Computed values

* MgSc2Pt2 [Immm]: GGA-PBEsol density of states within about 0.2 eV of the Fermi energy 0.731 states/eV per atom, modulus of rigidity (Hill average) 41.07 GPa, E_Hill 110.6 GPa, ħω_p (directional average) 4.248 eV, directionally averaged resistivity–mean free path product 11.90 10⁻¹⁶ Ω m², isotropic Poisson ratio (VRH) 0.346
* MoN3Ta2 [R32, No. 155], +2% uniaxial strain parallel to [0001]: vdW-DF3-opt1 density of states within about 0.2 eV of the Fermi energy 0.401 states/eV per atom, strain energy Es 8.600 meV atom⁻¹, uniaxial normal stress (compression negative) 13.26 GPa
* Ge3S3Se2Te [P3m1]: rVV10 density of states within about 0.2 eV of the Fermi energy 0.354 states/eV per atom
* Ta2WMoP4 [Amm2]: GGA-PBEsol density of states within about 0.2 eV of the Fermi energy 0.368 states/eV per atom, modulus of rigidity (Hill average) 142.4 GPa, E_Hill 354.2 GPa, isotropic Poisson ratio (VRH) 0.244, speed of sound (longitudinal, polycrystalline) 6.259 km/s, aggregate shear-wave velocity VS 3.642 km/s
* CaHf2Ir2 [I4/mmm], on the lattice of CaNb2Ir2: r²SCAN density of states within about 0.2 eV of the Fermi energy 0.659 states/eV per atom, ħω_p (directional average) 3.931 eV, free-carrier plasma energy in the ab plane 3.443 eV, unscreened plasma frequency along c 4.760 eV, directionally averaged resistivity–mean free path product 14.62 10⁻¹⁶ Ω m², bulk resistivity × MFP, basal plane 18.08 10⁻¹⁶ Ω m²
* Hf2ZnN [P63/mmc]: HSE density of states within about 0.2 eV of the Fermi energy 0.278 states/eV per atom
* Fe2Hf3Ni [P4/mmm, No. 123]: HSE density of states within about 0.2 eV of the Fermi energy 0.526 states/eV per atom, modulus of rigidity (Hill average) 89.07 GPa, E_Hill 227.3 GPa, c11 309.4 GPa, c12 78.94 GPa, c13 118.2 GPa
* IrAgCu2 [P4/mmm], at 10 GPa: DFT-LDA density of states within about 0.2 eV of the Fermi energy 0.839 states/eV per atom, average band velocity magnitude at EF 3.692 10⁵ m/s
* NbTe4W [P2/m, No. 10]: LDA (VWN) density of states within about 0.2 eV of the Fermi energy 0.597 states/eV per atom
* MgNiPd2 [P4/mmm, No. 123]: r²SCAN (remark: doubtful) density of states within about 0.2 eV of the Fermi energy 0.696 states/eV per atom, average band velocity magnitude at EF 3.494 10⁵ m/s
* Ca4Cu3AuGa2 [Cm], -1% biaxial strain in the (001) plane: GGA-PBEsol density of states within about 0.2 eV of the Fermi energy 0.517 states/eV per atom, strain energy Es 1.511 meV atom⁻¹, mean in-plane normal stress in the tension-positive convention -1.237 GPa
* GdInPd2 [Fm-3m, No. 225]: WC density of states within about 0.2 eV of the Fermi energy 0.559 states/eV per atom, average band velocity magnitude at EF 6.262 10⁵ m/s, spin polarization around the Fermi energy -1.08 %, maximum atom-resolved spin moment 6.987 μ_B
* GeLa2Y [P4/mmm, No. 123]: GGA-PBEsol density of states within about 0.2 eV of the Fermi energy 1.187 states/eV per atom, average band velocity magnitude at EF 3.373 10⁵ m/s, modulus of rigidity (Hill average) 32.03 GPa, E_Hill 79.90 GPa, c11 81.75 GPa, c12 27.93 GPa
* TiMo7 [P4/mmm], -3% biaxial strain in the (001) plane, other dimensions held: DFT-LDA density of states within about 0.2 eV of the Fermi energy 0.485 states/eV per atom
* Se3Ta2 [P21/m, No. 11], +2.4% equibiaxial strain in (100): PBEsol+SOC density of states within about 0.2 eV of the Fermi energy 0.435 states/eV per atom
* BaSi [Imma, No. 74], at the lattice parameters of BaAl: rev-vdW-DF2 density of states within about 0.2 eV of the Fermi energy 0.352 states/eV per atom, average band velocity magnitude at EF 4.818 10⁵ m/s
* rock-salt CdSe: GGA-PBEsol density of states within about 0.2 eV of the Fermi energy 0.312 states/eV per atom, average band velocity magnitude at EF 4.184 10⁵ m/s
* LiSbSn [P3m1, No. 156]: HSE density of states within about 0.2 eV of the Fermi energy 0.120 states/eV per atom
* CuTiZr2 [P4/mmm, No. 123]: SCAN density of states within about 0.2 eV of the Fermi energy 0.765 states/eV per atom, average band velocity magnitude at EF 2.990 10⁵ m/s
* GeSiW [C2/c, No. 15]: optB88-vdW density of states within about 0.2 eV of the Fermi energy 0.395 states/eV per atom
* BaSr [Fd-3m]: HSE density of states within about 0.2 eV of the Fermi energy 1.291 states/eV per atom, average band velocity magnitude at EF 2.942 10⁵ m/s
* Cu2PdZn3 [P4/mmm]: rVV10 density of states within about 0.2 eV of the Fermi energy 0.299 states/eV per atom
* PS4Sc4 [I4/m, No. 87]: TM density of states within about 0.2 eV of the Fermi energy 0.268 states/eV per atom
* CTaTi [Cm, No. 8], at the lattice parameters of TaVC: DFT-LDA density of states within about 0.2 eV of the Fermi energy 0.719 states/eV per atom